Simulation summary

[PBEsol on HSE06 geometries] monoclinic Ga₂O₃, bismuth substitutional on gallium (BiGa), charge +1, spin 1/2, on the Ga site with 6 O at a mean 2.00 Å, about Cs symmetry, nucleus: Ga with 4 O at 1.81 to 1.85 Å, 3.44 Å from the atom with the most spin, mean of 2 alike: quadrupole coupling eQVzz/h of ⁶⁹Ga = -25.3 MHz, net spin on the atom (in its Voronoi cell) = 0.005 electrons
[r²SCAN+rVV10] single Mg atom adsorbed at the B step edge (triangular microfacet) of Ag(111) (remark: this method missed its lab check on metal adatoms): adsorption energy at the step's foot, from the free atom (negative if bound) = -2.230 eV
[HSE06 ΔSCF on r²SCAN+rVV10 geometries] AlN(101̄0) surface with every topmost Al capped by one NH₂ and every topmost N by one H, F atom (in F5W; bonded to W; accepting an H bond from N) of reacted WF6 (split into F5H2NW (with NH2 from the slab, on N) and F (on Al)), coverage 1.08 per nm² (remark: not checked against measurements; other products may be lower): core-level F 1s binding-energy shift (relative to F bonded to W in gaseous WF6) = -3.74 eV
[rev-vdW-DF2] the reaction TiCpCl3* → TiCpCl2* + Cl* on Al-terminated Al3Ti(110) precovered with 17.9 Ti per nm², 1.4 nm² cell (remark: the surface itself rearranges; the program warned about an electronic state; the layer rearranges into a lower form than its reference): Ti-Cl distance in the transition state (breaking bond) = 3.23 Å, magnitude of the transition state's imaginary frequency (rigid slab) = 90 cm-1, zero-point correction to the forward barrier = -0.01 eV
[rev-vdW-DF2//r²SCAN+rVV10] SnF₄ (001), reaction Sn(SCH3)* + 3 F* → Sn vacancy + SnF3(SCH3)(g) at a top Sn atom (originally bonded to 6 F), 1.65 nm² cell (remark: not checked against measurements): desorption energy of the etch product = 3.42 eV
[DFT (r2SCAN)] C substituting for Si at the coincidence interface of tetragonal MoSi₂(110) with TiN(001), substituting on the most open Si site, one solute atom per 1.06 nm², matched at 6:12 surface cells, rotated by 1.7°, TiN strained by 2.7% and -3.8% (remark: not checked against measurements; an idealized interface, with no sites tried inside the TiN): segregation energy from a substitutional site in bulk MoSi2 (negative if bound) = -1.57 eV
[DFT (r2SCAN)] interstitial H in amorphous In-W-O with an In/W atomic ratio of 14/1, charge -1, with H bonded to In at 1.73 Å, and 2.48 Å from the nearest O (remark: a learned potential made the glass; this method's wavenumbers just missed their lab check): highest harmonic wavenumber of H = 1705 cm-1, Bader charge of H = -0.32 e
[PBEsol on HSE06 geometries] monoclinic HfO2 in P21/c, F on O's site next to Sn on Hf's site, charge 0, spin 1/2, on the O site with 3 Hf at a mean 2.08 Å, about C1 symmetry, nucleus: F with 2 Hf at 2.08 to 2.21 Å and 1 Sn at 2.34 Å, part of the defect, 2.34 Å from the atom with the most spin (remark: this charge is never the stable one; in a test radical the isotropic part was over 25% off the all-electron value): isotropic ¹⁹F hyperfine coupling a = 453 MHz, axial ¹⁹F hyperfine coupling b (A∥ = a + 2b) = 52.4 MHz
[r²SCAN+rVV10] cyclopentadienyltris(dimethylamino)zirconium adsorbed on the pristine Ti(0001) surface, coverage 0.84 per nm², intact (remark: this method missed its lab check; partly dissociated, with a bond stretched by over 18%; may include a change of the slab's magnetic state; the slab's magnetism is unchecked; the slab's magnetism is probably much exaggerated; at best metastable, as a reacted form is lower in r2SCAN+rVV10): adsorption energy (negative if bound) = -4.23 eV
[hybrid DFT (HSE06)] an O vacancy near the interface of Al2O3 on In0.5Ga0.5As(110), 4.2 Å into the amorphous Al2O3 from interface 2, the lower (110) face of In0.5Ga0.5As against Al2O3, at a site bonded to 3 Al (remark: one site in one model; a metastable level; this method missed its lab check; includes rebonding): mass-weighted displacement ΔQ between the charge states (+1/0) = 20.4 amu^½ Å
[transition-state theory on rev-vdW-DF2//r²SCAN+rVV10] α-cristobalite SiO₂(101) with a single-silanol surface concentration of 4.9 × 10¹⁴ cm⁻², reaction O-H* + SiI4 → O-SiI3* + HI (first ligand exchange), 1.63 nm² cell (remark: r2SCAN+rVV10 missed its lab check on barriers): log10 of the rate of crossing the barrier in s⁻¹ (from the gas at 1 Torr, per free site, 100 °C) = -7.5, log10 of the rate of crossing the barrier in s⁻¹ (from the gas at 1 Torr, per free site, 200 °C) = -6.1, log10 of the rate of crossing the barrier in s⁻¹ (from the gas at 1 Torr, per free site, 300 °C) = -5.1, log10 of the rate of crossing the barrier in s⁻¹ (from the gas at 1 Torr, per free site, 400 °C) = -4.5, log10 of the rate constant of crossing the barrier in s⁻¹ (from the adsorbed state, 100 °C) = -1.9, log10 of the rate constant of crossing the barrier in s⁻¹ (from the adsorbed state, 200 °C) = 1.0
[ωB97M-V/SMD//B3LYP-D4] aqueous cleavage of the In-O bond of In(OH)₂(H₂O)-OSn(OH)₃ (a cluster model of an oxide of In, Ga, Zn or Sn, such as IGZO or ITO) by HF₂⁻, 3 further explicit waters, etchant at 1 mol/L, a path on which the metal first binds the new group (remark: this method missed its lab check; includes the metal's uptake of water; the metal may hold too few waters; forms with a further bridge, which can be much lower, were left out): Gibbs energy of the product complex relative to the separated reactants (25 °C) = -118.5 kJ/mol